Simulation summary

Task: estimate the r2SCAN result for Sc$_{2}$ZrTi$_{3}$Nb$_{2}$C$_{8}$ (C2/m).
Answer: volume 11 Å^3/atom

Q: What does r2SCAN give for the (010) surface of ordered GaP$_{0.6}$As$_{0.4}$ (Cm) (d$_{slab}$ = 7.8 Å)?
A: The CBM depth below vacuum is 4.0 eV.

Q: What does HSE06 give for an indium-for-zinc substitution in Ba$_{3}$Sr$_{3}$AgZn$_{2}$ (P31m) (1/6 substitution)?
A: The density of states N(E) averaged over approximately E$_{F}$ ± 0.4 eV is 1.017 states/eV per atom.

Task: estimate the r²SCAN+SOC result for a lead-for-tantalum substitution (site 1 of 2) in TiTa$_{2}$WN$_{4}$ (P3m1) (1/8 substitution).
Answer: density of states N(E) averaged over approximately E$_{F}$ ± 0.4 eV 0.285 states/eV per atom

Q: What does LDA give for ordered ZnS$_{0.2}$Se$_{0.8}$ (I$\bar{4}$)?
A: The volume is 22 Å^3/atom.

Q: What does HSE06+D3(BJ) give for a neutral S vacancy (next to 2 Sn and 1 Ti) in HfTi2SnS8 (P2/m) (24-atom cell)?
A: The computed E$_{gap}$ (HOMO-LUMO) is 0.000 eV.

Q: What does PBEsol give for a barium-for-strontium substitution in SrRu$_{2}$BGe$_{2}$ (P4/mmm) (1/4 substitution)?
A: The energy of substitution is 0.3 eV.

Task: estimate the vdW-DF2 result for a neutral iridium antisite on the gallium site (10-fold site) in ScIr$_{2}$Ga$_{4}$ (R$\bar{3}$m) (49 atoms/cell).
Answer: density of states N(E) averaged over approximately E$_{F}$ ± 0.4 eV 0.462 states/eV per atom

Q: What does HSE06 give for Li14Cu2O9 (P-3) (remark: doubtful: it includes the strain energy of another functional's geometry)?
A: The formation energy from the elements is -1.6 eV/atom.

Task: estimate the PBEsol result for a zinc-for-gallium substitution in GaNbO$_{4}$ (I$\bar{4}$) (1/4 substitution).
Answer: cell spin magnetic moment 1 μB and largest on-site spin moment 0.095 μB

Q: What does rMS-RPBEl give for BaInP (Pnma)?
A: The computed energy band gap is 0.0 eV.

Task: estimate the HSE06 result for ZrPtSi$_{2}$ (P2$_{1}$/m).
Answer: density of states N(E) averaged over approximately E$_{F}$ ± 0.4 eV 0.183 states/eV per atom

Task: estimate the vdW-DF2 result for LaAu$_{10}$Ag$_{2}$ (P$\bar{1}$).
Answer: density of states N(E) averaged over approximately E$_{F}$ ± 0.4 eV 0.301 states/eV per atom

Q: What does PBEsol give for a neutral Ag interstitial in Ag3CuF8 (R-3m) (24-atom cell) (remark: doubtful: the moment doesn't fit the electron count, so bands are partly filled on this k-mesh)?
A: The cell spin magnetic moment is 0.740 μB and the largest on-site spin moment is 0.662 μB.

Q: What does optB88-vdW give for Hf2Sb (I4/mmm)?
A: The density of states N(E) averaged over approximately E$_{F}$ ± 0.4 eV is 0.699 states/eV per atom.

Task: estimate the HSE06 result for V$_{2}$Sn$_{3}$Te$_{10}$ (C2/m) (remark: doubtful: it includes the strain energy of another functional's geometry).
Answer: formation energy from the elements -0.3 eV/atom